At the r2SCAN+rVV10 level, a 4-atom Sb cluster on β-Si3N4(10-10) with 4.5 NH2 and 4.5 NH per nm² (lowest flat-lying form) shows a shortest Sb-Sb distance within the cluster of 2.73 Å, a shortest distance to a surface N atom of 2.32 Å, a net Bader charge on the cluster of -0.10 e, a net Hirshfeld spin moment on the cluster of 0.0 μB and an adhesion energy against the free cluster frozen in this shape (positive if bound) of 1.54 eV.
At the GGA-PBEsol level, a 4-atom antimony nucleus on clean θ-TaN(0001) (Ta-terminated) (most stable three-dimensional or standing geometry) (remark: the heaped form may be barely stable, or a saddle) shows a shortest Sb-Sb distance within the cluster of 2.65 Å, a shortest distance to a surface Ta atom of 2.72 Å, a net Bader charge on the cluster of -0.93 e, a net Hirshfeld spin moment on the cluster of 0.0 μB and an adhesion energy against the free cluster frozen in this shape (positive if bound) of 7.52 eV.
At the r2SCAN+rVV10 level, Sb_3/InP(110) (clean surface) (most stable three-dimensional or standing geometry) shows a shortest Sb-Sb distance within the cluster of 2.68 Å, a shortest distance to a surface P atom of 2.48 Å, a net Bader charge on the cluster of 0.06 e, a net Hirshfeld spin moment on the cluster of 0.5 μB and an adhesion energy against the free cluster frozen in this shape (positive if bound) of 3.14 eV.
At the GGA-PBEsol level, 6-atom Sb nucleus on a Rh(111) substrate (most stable three-dimensional or standing geometry) shows a shortest Sb-Sb distance within the cluster of 2.69 Å, a shortest distance to a surface Rh atom of 2.51 Å, a net Bader charge on the cluster of 1.50 e, a net Hirshfeld spin moment on the cluster of 0.0 μB and an adhesion energy against the free cluster frozen in this shape (positive if bound) of 11.15 eV.
At the r2SCAN+rVV10 level, Sb_6 on W(110)-(2×1)-O (0.5 ML, threefold hollow sites) (most stable three-dimensional or standing geometry) shows a shortest Sb-Sb distance within the cluster of 2.81 Å, a shortest distance to a surface W atom of 2.82 Å, a net Bader charge on the cluster of 0.15 e, a net Hirshfeld spin moment on the cluster of 0.0 μB and an adhesion energy against the free cluster frozen in this shape (positive if bound) of 7.22 eV.
According to GGA-PBEsol, Sb_5/RuO₂(110) (clean surface) (most stable three-dimensional or standing geometry) (remark: the slab's magnetism may be an artefact) has a shortest Sb-Sb distance within the cluster of 2.74 Å, a shortest distance to a surface O atom of 2.04 Å, a net Bader charge on the cluster of 2.46 e, a net Hirshfeld spin moment on the cluster of 0.0 μB and an adhesion energy against the free cluster frozen in this shape (positive if bound) of 8.46 eV.